- AlHgSbTe (R3m): strained cells' levels (r²SCAN, without spin-orbit coupling) conduction-band deformation potential 5.3 eV
- monticellite (MgCaSiO$_{4}$): strained cells' levels (r²SCAN, without spin-orbit coupling) conduction-band deformation potential 3.6 eV
- InCdSbTe (R3m): strained cells' levels (r²SCAN, without spin-orbit coupling) conduction-band deformation potential 6.8 eV
- zircon-type ScVO4 (I41/amd): strained cells' levels (r²SCAN, without spin-orbit coupling) conduction-band deformation potential 1.0 eV
- SrLa2Te4 (I-42d): strained cells' levels (r²SCAN, without spin-orbit coupling) conduction-band deformation potential 1.9 eV
- ZrSnSe$_{4}$ (zirconium tin selenide) (P$\bar{3}$m1), temperature: 600, bands: hse06, carriers: electrons, doping: 19: strained cells' levels (r²SCAN, without spin-orbit coupling) conduction-band deformation potential 1.3 eV
- Zn$_{3}$SeS$_{2}$ (Cc): strained cells' levels (r²SCAN, without spin-orbit coupling) conduction-band deformation potential 6.6 eV
- chalcopyrite CdSiAs$_{2}$ (I$\bar{4}$2d): strained cells' levels (r²SCAN, without spin-orbit coupling) conduction-band deformation potential 8.0 eV
- LaGaSe$_{2}$ (lanthanum gallium selenide) (Pm): strained cells' levels (r²SCAN, without spin-orbit coupling) conduction-band deformation potential 2.1 eV
- SrB2O4 (Pbcn): strained cells' levels (r²SCAN, without spin-orbit coupling) conduction-band deformation potential 2.3 eV
- AgBe2AlTe4 (I-42m, No. 121): strained cells' levels (r²SCAN, without spin-orbit coupling) conduction-band deformation potential 0.5 eV
- HgBeSe$_{2}$ (mercury beryllium selenide) (I$\bar{4}$2d), temperature: 300, bands: hse06, carriers: electrons, doping: 19: strained cells' levels (r²SCAN, without spin-orbit coupling) conduction-band deformation potential 4.9 eV